Simulation summary

anatase TiO$_2$ (I4$_1$/amd, no. 141), Ag$_\text{i}$, lowest-energy state along the hop path by r2SCAN (remark: not checked against measurements) → relaxation volume for q = +2, E$_F$ at the VBM 11.2 Å³, relaxation volume ΔV$_{rel}$ of the +2 charge state, Fermi energy at the conduction band edge 10.1 Å³
β-Ga$_2$O$_3$, (Mg$_\text{Ga}$–Ge$_\text{Ga}$) defect complex, charge +1, spin 1/2, on the Ga site with 4 O at a mean 1.84 Å and the Ga site with 6 O at a mean 2.00 Å, about C1 symmetry, nucleus: Ge with 4 O at 1.73 to 1.77 Å, part of the defect, 3.71 Å from the atom with the most spin by PBEsol on HSE06 geometries (remark: the isotropic part lacks core polarization) → isotropic ⁷³Ge hyperfine constant 0.35 MHz, anisotropic ⁷³Ge hyperfine coupling constant b (A∥ = a + 2b) -0.05 MHz
bare Si(111), with adatoms and rest atoms (2×2), Cl atom (bonded to Hf; Cl-Hf 2.37 Å; one of 2 alike) of intact adsorbed HfCl4, coverage 0.65 per nm² by PBEsol ΔSCF on r²SCAN+rVV10 geometries (remark: its lab check passed, but had no case like this; the real surface's full reconstruction is left out; partly dissociated, with a bond stretched by over 18%; at best metastable, as a reacted form is lower) → BE(Cl 2p3/2) relative to E$_{vac}$ of the surface prior to adsorption (single-line experimental calibration) 203.52 eV
Br-terminated Ge(100)-(2×1) (one Br per dimer atom), etch step (*Ge)2GeBr2 + H2O(g) → (*Ge)GeBr2(OH) + *GeH (H2O breaking the Ge-Ge back bond; once the site has reacted with 1 Br2), 1.28 nm² surface cell by HSE06-D3(BJ)//r²SCAN+rVV10 with a ωB97M-V cluster correction (remark: r2SCAN+rVV10 missed its lab check on barriers; a higher saddle may lie on the way; includes the strain of a crowded layer; one ligand starts as a bridge to another atom; other bonds change too; the saddle covers only a later part of the step; the saddle covers only part of the step) → reverse barrier 0.96 eV
luzonite Ga3AlAs4 (P-43m), Sb on As's site, an ordered alloy, in the growth that favours it most, with chemical potentials relative to the elements of 0 eV for Sb and -0.43 eV for As by r²SCAN with HSE06 band edges (remark: not checked against measurements) → charge-state 0 formation energy (E$_F$ at the VB maximum) 0.32 eV, midgap formation energy 0.32 eV
4H-SiC (P6$_3$mc, no. 186), (O$_\text{i}$–H$_\text{i}$) defect complex, net spin moment: 1 μB for charge 0, 0 μB for charge -1, metastable defect configuration for charge 0 by HSE06 + one-dimensional multiphonon theory (remark: one charge is never the lowest (negative U); from an extrapolated curve; other routes probably dominate; such values missed their lab check badly, and real capture can be far faster) → direct non-radiative multiphonon capture cross-section for holes at 300 K, defect initially in charge state -1 9.2e-15 cm², direct non-radiative multiphonon capture cross-section for holes at 150 K, defect initially in charge state -1 1.8e-14 cm², direct non-radiative multiphonon capture cross-section for holes at 450 K, defect initially in charge state -1 6.3e-15 cm², C$_p$ (300 K, direct multiphonon capture, defect charge q = -1 before capture) 8.4e-08 cm³/s, local Arrhenius activation energy of the cross-section for capturing a hole at charge -1, near 300 K -0.02 eV
a-Ga-Zn-O (cation ratio Ga:Zn = 1:2), O atom (bonded to 2 Ga and 2 Zn at 1.89 to 2.15 Å), quenched structure 7, no defects by r2SCAN (remark: such values missed their lab check; a learned potential made the glass) → ¹⁷O quadrupole coupling C_Q (eQV_zz/h) 4.37 MHz, quadrupolar asymmetry parameter η$_Q$ 0.62
bare TiN(100), ordered monolayer of the phosphonic acid C18H39O3P (R-PO(OH)2 → RPO3H* + ½ H2, R = octadecyl), 3.2 molecules per nm², 2 per cell by rev-vdW-DF2 (remark: this kind of calculation missed its lab check; such changes were mostly too negative) → change in work function after coating (Δφ) 0.32 eV